- SrMo5O8 (P21/c): G₀W₀@r2SCAN calculated minimum direct gap minus fundamental gap from G0W0, excluding exciton binding 0.00 eV
- Ag2HgGeTe4 (I-4): G₀W₀@r2SCAN calculated minimum direct gap minus fundamental gap from G0W0, excluding exciton binding 0.00 eV
- half-Heusler lithium zinc phosphide: G₀W₀@r2SCAN calculated minimum direct gap minus fundamental gap from G0W0, excluding exciton binding 0.67 eV
- lithium tellurate (P21/c): G₀W₀@r2SCAN calculated minimum direct gap minus fundamental gap from G0W0, excluding exciton binding 0.16 eV
- Sc2TiO5 (Cmcm): G₀W₀@r2SCAN calculated minimum direct gap minus fundamental gap from G0W0, excluding exciton binding 0.08 eV
- barium hexagallate (BaGa12O19): G₀W₀@r2SCAN calculated minimum direct gap minus fundamental gap from G0W0, excluding exciton binding 0.00 eV
- BeAl2SiN4 (Pmn21): G₀W₀@r2SCAN calculated minimum direct gap minus fundamental gap from G0W0, excluding exciton binding 0.02 eV
- LiSi2N3 (Cmc21): G₀W₀@r2SCAN calculated minimum direct gap minus fundamental gap from G0W0, excluding exciton binding 0.44 eV
- Al2CTe (I-42d): G₀W₀@r2SCAN calculated minimum direct gap minus fundamental gap from G0W0, excluding exciton binding 0.00 eV
- lithium chloride (P63mc): G₀W₀@r2SCAN calculated minimum direct gap minus fundamental gap from G0W0, excluding exciton binding 0.00 eV
- ordered Mg0.75Zn0.25O (Pm-3m): G₀W₀@r2SCAN calculated minimum direct gap minus fundamental gap from G0W0, excluding exciton binding 1.28 eV
- AsPO5 (P212121): G₀W₀@r2SCAN calculated minimum direct gap minus fundamental gap from G0W0, excluding exciton binding 0.02 eV
- ilmenite-type zinc metatitanate: G₀W₀@r2SCAN calculated minimum direct gap minus fundamental gap from G0W0, excluding exciton binding 0.02 eV
- PtSnO4 (I41md): G₀W₀@r2SCAN calculated minimum direct gap minus fundamental gap from G0W0, excluding exciton binding 0.04 eV
- β-magnesium molybdate (C2/m): G₀W₀@r2SCAN calculated minimum direct gap minus fundamental gap from G0W0, excluding exciton binding 0.04 eV
- K3ThF7 (Cm): G₀W₀@r2SCAN calculated minimum direct gap minus fundamental gap from G0W0, excluding exciton binding 0.07 eV
- NaTaN2 (R-3m): G₀W₀@r2SCAN calculated minimum direct gap minus fundamental gap from G0W0, excluding exciton binding 0.64 eV
- ordered Mg0.5Cd0.25Zn0.25Se (I-42m): G₀W₀@r2SCAN calculated minimum direct gap minus fundamental gap from G0W0, excluding exciton binding 0.00 eV
- RbAuS2 (P4/mbm): G₀W₀@r2SCAN calculated minimum direct gap minus fundamental gap from G0W0, excluding exciton binding 0.41 eV
- calcium tellurite (P21): G₀W₀@r2SCAN calculated minimum direct gap minus fundamental gap from G0W0, excluding exciton binding 0.00 eV
- GaS (R-3m): G₀W₀@r2SCAN calculated minimum direct gap minus fundamental gap from G0W0, excluding exciton binding 0.08 eV
- orthorhombic calcium titanate: G₀W₀@r2SCAN calculated minimum direct gap minus fundamental gap from G0W0, excluding exciton binding 0.00 eV
- SiPN3 (P21): G₀W₀@r2SCAN calculated minimum direct gap minus fundamental gap from G0W0, excluding exciton binding 0.11 eV
- chalcopyrite magnesium germanium arsenide: G₀W₀@r2SCAN calculated minimum direct gap minus fundamental gap from G0W0, excluding exciton binding 0.00 eV